First-principles data

When a Si dangling bond (backed by two O and one Si) (charge +1; 1.0 Å into the amorphous SiO2 from the interface; nearest its centre are Si at 0.0 Å, O at 1.6 Å and O at 1.6 Å) in a stack of SiO₂ on the (110) surface of Si₀.₇₅Ge₀.₂₅ constrained in plane to the silicon lattice is calculated with PBEsol on HSE06 geometries (remark: atoms' shifts narrowly missed their lab check; one small model of the interface), the defect-induced initial-state O 1s CLS of a single atom at 3.9 Å from the centre of the defect is 0.36 eV, the change in O 1s binding energy on introducing the defect (initial-state model, single atom, lower in value of 2 kinds of site 4.1 Å from the defect centre) is 0.30 eV and the initial-state O 1s BE shift due to the defect for the atom with the higher of 2 distinct values 4.1 Å from its center is 0.57 eV.

We ran transition-state theory on r²SCAN+rVV10 on the reaction [C6H15O3Si]* + Hf(NMe2)4 → NMe2* + [C6H15O3Si]Hf(NMe2)3* (Hf(NMe2)4 = tetrakis(dimethylamido)hafnium) at a full inhibitor layer of trimethoxy(propyl)silane (bound by Si(nPr)(OMe)3 → SiC6H15O3* + ½ H2; 1.9 per nm²) on clean Ru(0001) (1.57 nm² cell, gas at 10 Pa) (remark: not checked against measurements; an unconfirmed saddle; with estimated vibrations) and found that its log10 of the first-order pre-exponential factor for reaction of the adsorbed species in s⁻¹ at 250 °C is 8.6 and its log10 of the rate constant from the adsorbed state in s⁻¹ at 250 °C is -7.6.

When a two-atom system of uncharged S and Sr in free space (lowest electronic state found, classical scattering by the repulsive part of the potential, S striking Sr at rest, by laboratory energy) is calculated with scalar-relativistic r²SCAN (remark: not checked against measurements), the nuclear stopping cross section at 137 eV is 219 eV Å², the nuclear stopping cross section at 410 eV is 386 eV Å², the nuclear stopping cross section at 1366 eV is 611 eV Å² and the nuclear stopping cross section at 4098 eV is 871 eV Å².

When the reaction Pt(MeCp)(CH3)3* + H* → Pt(MeCp)(CH3)2* + CH4* on Si-terminated PtSi(011) (axes b < a < c) is calculated with harmonic transition-state theory on optB88-vdW//rev-vdW-DF2 (remark: the same calculation in rev-vdW-DF2 missed its lab check on barriers), the log10 of the forward rate constant in site⁻¹ s⁻¹ at 200 °C and unit coverages is 3.0, the log10 of the forward rate constant in site⁻¹ s⁻¹ at 300 °C and unit coverages is 4.8, the log10 of the forward rate constant in site⁻¹ s⁻¹ at 400 °C and unit coverages is 6.0 and the log10 of the reverse reaction rate per site in s⁻¹ at unit coverages and 300 °C is -12.0.

When Cr_C in 3C-SiC (space group F-43m, No. 216) is calculated with DFT-HSE06 (remark: less sure for a partly filled d or f shell; a charge may not be stable; this method missed its lab check), the trap level E_t − E_v (+3/+2) is 0.26 eV and the trap depth E_c − E_t (+3/+2) is 1.96 eV.

We ran harmonic transition-state theory on r²SCAN+rVV10//rev-vdW-DF2 on the reaction Al(CH3CH(CH2)CH3)3* → Al(CH3CH(CH2)CH3)2* + CH3CH(CH2)CH3* on Al-terminated θ-CuAl2(001) precovered with 1.6 acac per nm² (1.83 nm² cell, acac: acetylacetonate) (remark: the same calculation in rev-vdW-DF2 missed its lab check on clean surfaces' barriers; only an estimate, as no saddle converged; may be too fast, as any rise to the separated fragments isn't counted) and found that its log10(k_f/s⁻¹) at 200 °C is 7.3, its log10(k_f/s⁻¹) at 300 °C is 8.2, its log10(k_f/s⁻¹) at 400 °C is 8.9 and its log10 of the reactive sticking probability at 300 °C, assuming no blocking by the layer is -2.0.

When a Ga atom (bonded to 4 O; 3.67 Å from the defect) at interstitial H (charge -1; as a hydroxyl; nearest metals Ga at 2.4 Å, In at 2.6 Å, Zn at 2.7 Å, In at 2.7 Å and In at 2.9 Å) in In-Ga-Zn oxide (amorphous, 3:1:2 metal atomic ratio) is calculated with LAK on r²SCAN geometries (remark: such values missed their lab check; a learned potential made the glass; metals trap two of the electrons, and in HSE06 such forms are almost never as stable as charge +1; includes a lasting rearrangement of the glass), the ⁷¹Ga NMR quadrupolar coupling parameter C_Q is 7.7 MHz.

We ran r²SCAN + dilute-defect thermodynamics with r²SCAN vibrations on Siᵢ in HfSi (space group Pnma, No. 62) (in an open site, not as a dumbbell, lowest such form found) (remark: not checked against measurements) and found that its log10 of the equilibrium defect concentration per lattice site at 400 °C in the stoichiometric crystal is -33.9, its lg c_d at thermal equilibrium, 400 °C, +0.2 at.% Hf off stoichiometry, c_d per lattice site is -47.9 and its lg c_d at thermal equilibrium, 400 °C, +0.2 at.% Si off stoichiometry, c_d per lattice site is -23.3.